{"compound": "NiFe3", "space_group": "Fm-3m", "system": "neutral Ni vacancy defect (VNi), Fe-rich limit, 32-atom supercell", "method": "rSCAN", "remark": "doubtful: it includes the strain energy of another functional's geometry", "E_form [eV]": 1.57}
{"compound": "Zn3SSeTe", "space_group": "Cm", "method": "LDA", "CBM effective mass [m_0]": 0.09}
{"compound": "Ti2ZrHfO8", "space_group": "P2", "method": "HSE06", "calculated energy gap [eV]": 4.30}
{"compound": "GaP", "space_group": "P3m1", "system": "Si substituting for P (SiP), substituted fraction x = 1/18", "method": "PBE", "remark": "doubtful", "substitution energy E_sub [eV]": 1.73}